First-principles data

r2SCAN+rVV10 gives a restructured fluorinated hexagonal-La2O3(0001) slab with F, after HF adsorption at 1.7 per nm² (1.20 nm² surface cell) (remark: a rebuilt layer, which a real surface needn't reach) a mean Bader charge before the modification (surface La bonded to 1 F of the added atoms) of 2.20 e, a mean Bader charge after the modification (surface La bonded to 1 F of the added atoms) of 2.23 e, a mean length of the intact back bonds to F, O before the modification (surface La bonded to 1 F of the added atoms) of 2.450 Å and a mean length of the intact back bonds to F, O after the modification (surface La bonded to 1 F of the added atoms) of 2.446 Å.
B3LYP-D4/C-PCM gives the first transition state in the aqueous oxidation of the Si-Sb bond of SiF3-SbH2 (a cluster model of antimony-doped silicon) by H2O2 (3 further explicit waters, etchant at 1 mol/L, multistep oxidation; at this point: Si-O forms and H transfer) a Si-Sb distance (bond to the leaving group) of 2.593 Å, a magnitude of the imaginary frequency of 420 cm-1, a Si-O distance (forming bond) of 1.916 Å and an angle between the forming bond and the bond to the leaving group of 91 degrees.
r2SCAN + one-dimensional multiphonon theory with HSE06 coupling gives silver on the indium site (AgIn) in zincblende InP (total spin moment of 1 μB in the -1 charge state and 0 μB in the -2 charge state) (remark: other routes probably dominate; such values missed their lab check badly, and real capture can be far faster) a direct multiphonon capture cross-section at 300 K (electron capture at charge -1) of 1.5e-21 cm².
RPBE//rev-vdW-DF2 gives the elementary step SiH3N(CH3)2* → N(CH3)2* + SiH3* over the Si termination of Mo3Si(110) covered by an additional 8.9 Si atoms per nm² (surface cell area 1.35 nm²) (remark: it binds differently on the clean surface) an energy of the transition state less that on the clean surface, both relative to the gas of -0.13 eV.
HSE06 ΔSCF on r2SCAN+rVV10 geometries gives a Cl atom (bonded to Ga of the surface) of reacted SiHCl3 (split into Cl2HSi (on As) and Cl (on Ga)) on bare GaAs (110) substrate (θ = 0.74 nm⁻²) (remark: not checked against measurements; other products may be lower) a core-level Cl 2p3/2 binding-energy shift (relative to Cl bonded to Si in gaseous SiHCl3) of -3.78 eV.
HSE06 hybrid DFT predicts that the arsenic–carbon complex (As_C–C_i) in cubic diamond (C) (charge 0, spin 1/2, about Cs symmetry, nucleus: As with 5 C at 1.79 to 2.01 Å, part of the defect, 2.41 Å from the atom with the most spin) (remark: its atoms moved far from the named sites; the isotropic part lacks core polarization; in a test radical the isotropic part was over 25% off the all-electron value) has a principal ⁷⁵As hyperfine value (smallest in size) of 2.72 MHz, a principal ⁷⁵As hyperfine value (middle in size) of 3.35 MHz and a principal ⁷⁵As hyperfine value (largest in size) of 5.35 MHz.
HSE06 on r2SCAN geometries predicts that an O atom (bonded to 4 In; 2.78 Å from the defect) at interstitial H (charge +1; as a hydroxyl; nearest metals In at 2.4 Å, In at 2.7 Å, In at 2.7 Å, In at 2.8 Å and In at 2.8 Å) in amorphous-phase In2O3 (remark: such values missed their lab check; a learned potential made the glass) has a quadrupole coupling C_Q of ¹⁷O of 3.64 MHz.
LAK on r2SCAN geometries predicts that a Ga atom (bonded to 4 O; to 5 O without the defect; 2.28 Å from the defect) at an O vacancy (charge +2; the missing O was bonded to 2 Ga and 1 Zn; nearest metals Ga at 2.3 Å, Zn at 2.3 Å, Ga at 2.4 Å, Ga at 3.1 Å and Ga at 3.4 Å) in amorphous Ga-Zn-O with Ga:Zn = 2:1 (remark: such values missed their lab check; a learned potential made the glass) has a quadrupole coupling C_Q of ⁷¹Ga of -19.7 MHz.
rev-vdW-DF2 predicts that atomic I adsorbed on Ru/Si-terminated CsCl-type RuSi(110) precovered with 12.3 F per nm² (surface cell area 0.97 nm²) (remark: the surface itself rearranges; the layer rearranges into a lower form than its reference; the layer has a lower arrangement that the search missed; may include a further rebuilding of the surface) has a shortest bond from adsorbate I to surface Si of 2.67 Å and a shortest bond from adsorbate I to surface Ru of 2.77 Å.
r2SCAN molecular dynamics predicts that the recoil ejection of SiH3 from the surface of Si(110), with one H on each top Si atom, then modified (added H: 3.2 per nm²) (kick along the outward normal to the group SiH3 as a whole, which has 1 Si-Si bond to the surface and whose Si lies 0.91 Å below the highest atom, 1.25 nm² cell at 0 K) (remark: this method missed its lab check on differences between elements' cohesive energies; the threshold for a recoil of one of its atoms alone could be quite different) has a threshold recoil energy of 3.99 eV and a ratio of the threshold recoil energy to the frozen-atom removal energy of 1.38.
ωB97X-D3(BJ) gives the transition state of the gas-phase addition Mo((CH3)3CN)2(N(CH3)2)2 + BH3 → MoH(BH2NC(CH3)3)((CH3)3CN)(N(CH3)2)2 (singlet path, step 2 of 2) a B-H distance (bond that the reaction breaks) of 2.02 Å, a B-H Mayer bond order (bond that the reaction breaks) of 0.14, a Mo-H distance (bond that the reaction forms) of 1.73 Å, a Mo-H Mayer bond order (bond that the reaction forms) of 0.78, a B-N distance (bond that the reaction forms) of 1.41 Å and a B-N Mayer bond order (bond that the reaction forms) of 1.21.
r2SCAN meta-GGA gives interstitial O near the interface of amorphous HfO2 on amorphous Al2O3 (0.1 Å into the amorphous Al2O3 from interface 2, bonded to 1 Al + 2 Hf + 1 O at charge 0, bonded to 1 Al + 2 Hf at charge -2) (remark: one site in one model; shallow levels aren't counted) a stable charge with the Fermi level at the VBM of amorphous HfO2 of 0.00 e and a stable charge with the Fermi level at the CBM of amorphous HfO2 of -2 e.
r2SCAN meta-GGA predicts that interfacial Pd in the Ru(0001)/bcc-Ta(110) coincidence-lattice supercell (area per solute 0.76 nm², surface cell ratio 6:5, relative rotation 19.5°, residual Ta strain 0.2% / -1.8%) (remark: this method missed its lab check; an idealized interface, with no sites tried inside the Ta; the conductor would break within itself first) has a Rice-Wang change in the work of separation per solute atom (negative if embrittling) (solute on the Ru fracture surface) of -0.39 eV and a change in the work of separation per area (solute on the Ru fracture surface) of -0.08 J/m².
r2SCAN+rVV10//rev-vdW-DF2 predicts that SiF3CH3* → SiF2CH3* + F* on the Mo/Si-terminated (110) surface of tetragonal MoSi2 (remark: not checked against measurements) has a reaction energy (each species adsorbed separately) of 0.11 eV.
RPBE ΔSCF on r2SCAN+rVV10 geometries gives a C atom (bonded to 3 H and C) of intact adsorbed RuCpEt(CO)2 on clean Cu(111) (θ = 1.14 nm⁻²) (remark: its lab check passed, but had no case like this) a core-level C 1s binding energy (from the Fermi level, calibrated to one measured line) of 284.36 eV.
r2SCAN ΔSCF on r2SCAN+rVV10 geometries predicts that a C atom (in a molecule with no bond to the surface; bonded to 3 H and C; one of 2 alike) of intact adsorbed HNEt2 on (101) surface of α-cristobalite SiO2 with a single-silanol density of 4.9 nm⁻² (θ = 0.61 nm⁻²) (remark: not checked against measurements; at best metastable, as a reacted form is lower) has a core-level C 1s binding-energy shift (relative to C bonded to 3 H and C in gaseous HNEt2) of -0.05 eV, an initial-state part of the C 1s shift (relative to C bonded to 3 H and C in gaseous HNEt2) of 0.63 eV and a final-state (screening) part of the C 1s shift (relative to C bonded to 3 H and C in gaseous HNEt2) of -0.68 eV.
transition-state theory on r2SCAN+rVV10 predicts that the reaction H2S(g) → SH* + H* (dissociative adsorption) at the two atoms of one dimer (bare Ge and bare Ge) on unpassivated, adsorbate-free Ge(001) surface, 2×1 (2.56 nm² surface cell) (remark: this method missed its lab check on barriers) has a log10 of the rate constant of crossing the barrier in s⁻¹ (from the adsorbed state, 300 °C) of 10.1, a log10 of the rate constant of crossing the barrier in s⁻¹ (from the adsorbed state, 400 °C) of 10.4 and a log10 of the rate constant of crossing the barrier in s⁻¹ (from the adsorbed state, 500 °C) of 10.6.
rev-vdW-DF2 predicts that atomic N adsorbed on Ru(0001) precovered with 3.1 Me-amd per nm² (1.59 nm² cell, Me-amd: N,N'-dimethylacetamidinate) has a shortest bond from adsorbate N to surface Ru of 1.91 Å.
optB88-vdW//rev-vdW-DF2 predicts that decomposition of adsorbed (CH3)3CNH2 to adsorbed CH3C(CH3)CH3 and adsorbed NH2 on Hf/N-terminated HfN(100) (remark: not checked against measurements) has a reaction energy (each species adsorbed separately) of -0.92 eV.
HSE06 on r2SCAN geometries predicts that a Zn atom (bonded to 4 O; 2.89 Å from the defect) at interstitial H (charge -1; as a hydroxyl; nearest metals Zn at 2.5 Å, Zn at 2.6 Å, Zn at 2.7 Å, Zn at 2.8 Å and Zn at 2.9 Å) in amorphous In-Zn-O with In:Zn = 1:2 (remark: such values missed their lab check; a learned potential made the glass; it may ionize in a larger cell; metals trap two of the electrons, and in HSE06 such forms are almost never as stable as charge +1; includes a lasting rearrangement of the glass) has a quadrupole coupling C_Q of ⁶⁷Zn of 23.2 MHz.
r2SCAN meta-GGA gives the bound N–vacancy pair, with the vacancy on the Si site, in CoSi [P2_13] (N adjacent to 3 Co) a Bader charge of N of -0.86 e and a Bader volume of N of 9.1 Å³.
DFT (PBEsol) predicts that isolated Mo(ads) at step B (triangular microfacet) of Ti(0001) (remark: the same calculation in r2SCAN+rVV10 missed its lab check on metal adatoms; the adatom is metastable, as it's lower once it enters or rearranges the surface; the program warned about an electronic state) has an adsorption energy at the step's foot, from the free atom (negative if bound) of -6.607 eV.
DD-PBE0 on HSE06 geometries gives the indium–vacancy complex (InGa–VN) in wurtzite GaN [P6_3mc] (charge 0, spin 1/2, about Cs symmetry, nucleus: N with 4 Ga at 1.94 to 1.96 Å, 1.95 Å from the atom with the most spin, mean of 2 alike) an isotropic ¹⁴N hyperfine coupling a of 9.66 MHz, an axial ¹⁴N hyperfine coupling b (A∥ = a + 2b) of 1.10 MHz, a quadrupole coupling eQVzz/h of ¹⁴N of 0.35 MHz and a net spin on the atom (in its Voronoi cell) of 0.023 electrons.
RPBE on r2SCAN geometries predicts that potassium diffusion via vacancies in IrAl [Pm-3m] (Al-site substitutional–vacancy pair, vacancy also on the Al site) (remark: not checked against measurements; an upper bound; activation energies built on it missed their lab check) has a migration barrier (in all three dimensions) of 1.98 eV and a top of the highest hop in which the guest moves (above the lowest guest-vacancy pair) of 1.07 eV.